Simulation summary

* tetragonal Al₃V (vanadium trialuminide) in #139, substitutional V on the Al sublattice paired with a single Al vacancy, TiAl3 prototype, Pearson symbol tI8: DFT (PBEsol) (remark: the same calculation in r2SCAN missed its lab check on diffusion in compounds; uses lower magnetic states in which it wasn't relaxed) activation energy for migration within the ab plane 1.07 eV, sum of defect formation energy and basal-plane migration barrier, stoichiometric crystal at 300 °C 3.88 eV, diffusion barrier within the basal plane with the lowest metastable state along the pathway as the energy zero 0.65 eV, migration barrier along c 1.28 eV, activation energy for diffusion along c (formation + migration), stoichiometric crystal at 300 °C 4.09 eV
* orthorhombic YSi (yttrium monosilicide) in #63, Y interstitial: r2SCAN meta-GGA (remark: this method missed its lab check on diffusion in compounds) energy barrier for migration in the a direction, Em 0.81 eV, Qa (E_f + Em), stoichiometric crystal at 300 °C 7.37 eV, migration energy along the b axis 1.45 eV, activation energy for diffusion along b (formation + migration), stoichiometric crystal at 300 °C 8.01 eV, migration barrier along c 1.23 eV, activation energy for diffusion along c (formation + migration), stoichiometric crystal at 300 °C 7.79 eV
* periclase (magnesium oxide), migration of the C_O–V_O pair, path: the lowest for long-range travel, charge 0: DFT (PBEsol) (remark: a change of spin could lower the barrier; not checked against measurements) activation barrier for hopping 3.54 eV, activation volume for migration (positive when the barrier increases with pressure) 9.2 Å^3
* hexagonal NbN (niobium nitride) in #187, Coᵢ diffusion: optB86b-vdW on r2SCAN geometries (remark: not checked against measurements) 3D migration barrier 3.62 eV, dissolution energy of Co at the rate-limiting saddle point (reference: bulk cobalt) 9.37 eV